First-principles data

| compound | space group | case | functional | remark | result | observed |
|---|---|---|---|---|---|---|
| GaAlPAs | P3m1 | -1.5% biaxial strain in the (0001) plane | PBEsol | doubtful | relative permittivity ε_r (electronic contribution, averaged over directions) 10.33; direction-averaged n(0) 3.214 | - |
| LaMn2GeSi | I4mm | - | PBEsol+SOC | - | N(E) within ~0.2 eV of E_F 0.637 states/eV per atom; largest single-site spin moment (m_max) 1.899 μ_B; largest magnitude of the atomic orbital moment μ_L 0.027 μ_B | - |
| perovskite yttrium scandate | - | -3% uniaxial strain along [001] | r2SCAN | - | mean atomic volume 12.2 Å3/atom | - |
| YAgSi | P-62m | - | rev-vdW-DF2 | - | formation energy per atom -0.62 eV per atom | - |
| NbNi4Al | F-43m | - | RPA@r2SCAN | - | formation energy per atom -0.28 eV per atom | - |
| Pd4AgGa | Cmmm | - | HSE06 | - | lowest optical phonon frequency at Γ (imaginary shown as negative) 81.23 1/cm | - |
| TeO2F2 | P4/mmm | - | HSE06+BSE | - | electron–hole binding energy of the lowest direct excitonic state 1.423 eV; lowest bright exciton energy 2.338 eV; onset of the high-absorption region (α ≥ 10/μm) 2.247 eV | - |
| TiTe3 | P4/mmm | - | MACE-MPA-0 (machine-learned potential) | without LO-TO splitting | highest Γ-point phonon frequency 140 1/cm | - |
| Pt5Ag | P4/mmm | +1.6% biaxial strain in the (100) plane, other dimensions held | r2SCAN | - | mean nearest-neighbour distance 2.781 angstrom; shortest Pt nearest-neighbour distance 2.781 angstrom; maximum first-shell Pt–neighbour separation r_max 2.938 angstrom | - |
| Y2PtPd3 | R-3m | - | MACE-MPA-0 (machine-learned potential) | - | single-crystal elastic constant C44 44.59 GPa; Poisson's ratio (Voigt–Reuss–Hill average) 0.333; polycrystalline longitudinal sound velocity 4.377 km/s; transverse acoustic velocity v_T in polycrystalline form 2.188 km/s; Debye temperature Θ_D from the average sound velocity 272.8 K | - |
| PdPt4 | C2/m | at 12 GPa | vdW-DF-cx | - | mean atomic volume 14.4 Å3/atom | - |
| RuPtAl | Cmcm | - | MACE-MPA-0 (machine-learned potential) | without LO-TO splitting | highest Γ-point phonon frequency 278 1/cm | - |
| CsCl-type cobalt monosilicide | - | - | HSE12s | - | N(E) within ~0.2 eV of E_F 0.119 states/eV per atom; spin polarization around the Fermi energy 37.42 %; largest single-site spin moment (m_max) 1.122 μ_B | - |
| niobium(V) oxide | Pmma | - | PBEsol | - | effective mass of electrons 0.52 mₑ | Nb2O5 (α): electron mass = 4 m_e (oxygen-deficient, n-type, Seebeck effect) |
| ZrTiSi4 | P-1 | +4.5% shear strain between [100] and [010] | PBEsol | - | calculated VBM–CBM gap 0.00 eV | - |
| Heusler Co2FeGe | Fm-3m | - | HSEsol | - | calculated VBM–CBM gap 0.00 eV | - |
| SrAuCuGe2 | I-4m2 | - | r2SCAN | - | density 8.210 g/cc; mean nearest-neighbour distance 2.710 angstrom; cell parameter a 4.375 angstrom; lattice parameter c 10.43 angstrom; average Au-site bond length (4 nearest neighbors) 2.564 angstrom | - |
| Rb2K2ZnP2 | R-3m | +3.6% uniaxial strain along [1-100] | LDA | - | strain energy 3.896 meV per atom; longitudinal stress in uniaxial tension (+) or compression (−) 1.020 GPa | - |
| PbCaFeN2 | C2/m | - | PBEsol | - | density 6.846 g/cc; mean nearest-neighbour distance 1.999 angstrom; cell parameter a 10.96 angstrom; lattice parameter b 5.064 angstrom; lattice parameter c 6.437 angstrom; conventional-cell β 116.0 degrees | - |
| Fe2CoAl2Ga2 | Fmmm | - | r2SCAN-L | - | N(E) within ~0.2 eV of E_F 0.398 states/eV per atom | - |
| Ti3SbO2 | P-3m1 | - | PBEsol+DMFT | - | maximum PM-phase persistent d-shell moment 0.316 μ_B; maximum short-time (τ = 0) d-shell moment 1.622 μ_B; quasiparticle mass enhancement 1.376 | - |
| V2NiRh | Cmcm | +1% uniaxial strain along [100] | MACE-MPA-0 (machine-learned potential) | - | strain energy 0.154 meV per atom; longitudinal stress in uniaxial tension (+) or compression (−) 0.361 GPa | - |
| rock-salt InP | Fm-3m | - | LDA (VWN) | - | N(E) within ~0.2 eV of E_F 0.552 states/eV per atom; mean carrier speed at the Fermi energy 7.498 10⁵ m/s | - |
| GaGeTe3 | P21/m | - | PBEsol | - | formation energy per atom -0.11 eV per atom | - |